Simulation summary

At the r²SCAN+rVV10 level, the reaction Si* + F* + Hacac(g) → Si(acac)* + HF(g) at a top Si atom (originally bonded to 3 O and 1 F) on low-cristobalite SiO2(101) with 4.9 F per nm² (simulation cell with a 1.63 nm² cross-section parallel to the surface) (remark: not checked against measurements) shows a reaction energy of the ligand's uptake of 0.46 eV.